formula  space group  method  result
SrCuGaGe2  I-4m2  r²SCAN  mean imaginary dielectric constant ε₂ due to interband transitions at wavelengths of 800 to 2500 nm 27
CuF<sub>6</sub>La  R-3m  r²SCAN  F 2p PDOS per atom integrated over occupied states 5.6; occupied F 2p band center relative to the valence band maximum -2.04 eV
Al<sub>2</sub>CoFe  I4/mmm  r²SCAN  G 111 GPa; Young's modulus of elasticity 269 GPa; Poisson's ratio σ 0.22; volumetric mass density 5.88 g cm⁻³; bulk modulus −V(∂P/∂V) 156 GPa; universal anisotropy index A^U 0.38
La<sub>5</sub>SrZn<sub>6</sub>  Cmmm  r²SCAN  magnetic Curie temperature 35 K; T<sub>MF</sub> 51 K; Curie–Weiss θ 46 K; energy span of the magnon dispersion 228 meV
EuGe<sub>4</sub>Ni<sub>9</sub>  I4/mcm  r²SCAN  average volume per atom 13.0 Å³/atom
Si<sub>5</sub>Y<sub>6</sub>  Ibam  r²SCAN  C<sub>abs</sub>/V of a small sphere in water (400–700 nm) 15 μm²/μm³; C<sub>abs</sub>/V of a small sphere in water (700–1350 nm) 5.4 μm²/μm³
La4RuSn8  Pmm2  r²SCAN  average QTAIM atomic volume of La 24.3 Å³; average QTAIM atomic volume of Ru 22.9 Å³; average QTAIM atomic volume of Sn 31.3 Å³
Bi<sub>6</sub>Sc<sub>5</sub>Zr<sub>5</sub>  Amm2  r²SCAN  second-order elastic constant C<sub>44</sub> 35.5 GPa; second-order elastic constant C<sub>55</sub> 33.1 GPa; second-order elastic constant C<sub>66</sub> 31.8 GPa